Simulation summary

hexagonal Cd1 Lu1 Pd1 in P-62m, #189
functional: r²SCAN
density: 10.59 g/cm³
cohesive energy: 3.86 eV/atom
states at Fermi level: 0.67 per eV per atom

tetragonal Ge1 Mn2 Se4 in P-42m, #111
functional: PBE
density: 4.65 g/cm³
energy above competing phases: 66 meV/atom
cohesive energy: 3.49 eV/atom
experimental value: Ge1 Mn2 Se4 (orthorhombic): density 5.062 g/cm³ (X-ray density from lattice parameters)

tetragonal Al1 Cd1 Mn4 Zn2 in I4/mmm, #139
functional: r²SCAN
density: 6.65 g/cm³
energy above competing phases: 81 meV/atom
cohesive energy: 2.62 eV/atom
states at Fermi level: 0.46 per eV per atom

NaCuFe2S4 in Cm
functional: r²SCAN
density: 3.09 g/cm³
energy above competing phases: 39 meV/atom
cohesive energy: 3.95 eV/atom

hexagonal ordered Ta₀.₅Nb₀.₅N in P-6m2, #187
functional: r²SCAN
density: 11.58 g/cm³
energy above competing phases: 8 meV/atom
cohesive energy: 7.33 eV/atom
states at Fermi level: 0.04 per eV per atom

TeO3 in R32
functional: PBE
density: 5.40 g/cm³
energy above competing phases: 161 meV/atom
cohesive energy: 3.56 eV/atom
experimental value: TeO3 (R-3c): density 5.07 g/cm³

Fe2O(PO4) in C2/c
functional: PBE+U
density: 3.97 g/cm³
experimental value: Fe2O(PO4) (Pnma): density 4.18 g/cm³ (single crystal, direct density measurement)

trigonal F6 Fe2 Na1 in P-31c, #163
functional: r2SCAN+U
density: 3.53 g/cm³
energy above competing phases: 23 meV/atom

Cs3LiPb4 in Pmmn
functional: r²SCAN
density: 5.48 g/cm³
energy above competing phases: 16 meV/atom
cohesive energy: 2.25 eV/atom

trigonal Ca1 Mn1 Te2 in P3m1, #156
functional: r²SCAN
density: 4.45 g/cm³
cohesive energy: 3.60 eV/atom

tetragonal Cr2 F6 Li1 in P4₂nm, #102
functional: r2SCAN+U
density: 3.66 g/cm³
energy above competing phases: 17 meV/atom

orthorhombic dipotassium carbonate in Pmmn, #59
functional: r²SCAN
density: 2.19 g/cm³
energy above competing phases: 56 meV/atom
cohesive energy: 4.83 eV/atom
experimental value: K2CO3 (monoclinic, P21/c): density 2.428 g/cm³ (292 K)

L12 TiPt₃ in Pm-3m, #221
functional: PBE
density: 17.09 g/cm³
cohesive energy: 6.33 eV/atom
states at Fermi level: 0.28 per eV per atom

monoclinic C4 F3 Ge1 in P2, #3
functional: r2SCAN+rVV10
density: 3.19 g/cm³
energy above competing phases: 41 meV/atom
cohesive energy: 5.89 eV/atom
states at Fermi level: 0.00 per eV per atom

orthorhombic Ba2 Na1 Nb3 O10 in Amm2, #38
functional: r²SCAN
density: 5.31 g/cm³
energy above competing phases: 40 meV/atom
cohesive energy: 6.31 eV/atom

K7NbSiSe8 in P-4
functional: r²SCAN
density: 2.98 g/cm³
energy above competing phases: 78 meV/atom
cohesive energy: 3.42 eV/atom